First-principles data

GGA-PBE gives Ba4ZrSnTi2O12 (space group Pmm2) a me* of 2.45 m_0. r²SCAN predicts that a sheet of CdH2O2 (space group P-3m1) (4 layers) has a me* of 0.32 m_0.